Simulation summary

- IrSi(001)/Si(111) interface with Al substituted for Si, 2D concentration of 1.3×10¹⁴ atoms per cm²: DFT-HSE06 (remark: another sort of site lies lower; the contact is strongly strained; an idealized interface; the same calculation in r2SCAN failed its lab check) segregation energy relative to bulk silicon -1.60 eV, segregation energy from bulk IrSi -0.43 eV, site energy inside IrSi with respect to that inside Si -1.17 eV
- Si-site Bi at the interface of TiSi2(311) (C54 structure) with silicon (111), 2D concentration of 0.43×10¹⁴ atoms per cm²: DFT-r2SCAN (remark: the contact is strongly strained; an idealized interface; this method failed its lab check) segregation energy relative to bulk silicon -1.11 eV, interface segregation energy relative to bulk C54-TiSi2 -1.29 eV
- Zr in place of Pt at the interface of PtSi(110) on Si0.5Ge0.5(111), 1.25×10¹⁴ per cm²: DFT-r2SCAN (remark: another sort of site lies lower; an idealized interface; this method failed its lab check) segregation energy from bulk PtSi -0.79 eV
- Ti impurity on the Ni site at the interface between NiSi0.5Ge0.5(10-1) and Si0.5Ge0.5(111), 2D concentration of 1.88×10¹⁴ atoms per cm²: DFT-r2SCAN (remark: a lone dopant may differ; an idealized interface; this method failed its lab check) segregation energy from bulk NiSi0.5Ge0.5 -1.12 eV, change in the conduction-band Schottky barrier with dopant segregation (doped − undoped) 0.18 eV
- As in place of Si at the interface of Ti5Si3(10-11) on Si(001), 0.56×10¹⁴ per cm²: DFT-r2SCAN (remark: another sort of site lies lower; the contact is strongly strained; an idealized interface; this method failed its lab check) segregation energy relative to bulk silicon -1.12 eV, segregation energy from bulk Ti5Si3 0.03 eV
- TiGe2(010)/Ge(001) interface with B substituted for Ge, 2D concentration of 1.24×10¹⁴ atoms per cm²: DFT-HSE06 (remark: another sort of site lies lower; the contact is strongly strained; an idealized interface; the same calculation in r2SCAN failed its lab check) segregation energy relative to bulk germanium -1.00 eV, segregation energy from bulk TiGe2 -1.89 eV, site energy inside TiGe2 with respect to that inside Ge 0.89 eV
- Ge substituting for Si at the CoSi2(001)/Si(001) interface with a half monolayer of Co, 2D concentration of 0.84×10¹⁴ atoms per cm²: DFT-r2SCAN (remark: the contact is strongly strained; an idealized interface; this method failed its lab check) segregation energy relative to bulk silicon -0.02 eV, segregation energy from bulk CoSi2 -0.69 eV
- In in place of Al or Ga at the interface of AlAs on GaAs(001), 0.78×10¹⁴ per cm²: DFT-r2SCAN segregation energy from bulk GaAs -0.05 eV, segregation energy from bulk AlAs 0.02 eV, change in the band discontinuities ΔE_v and ΔE_c (AlAs minus GaAs) 0.01 eV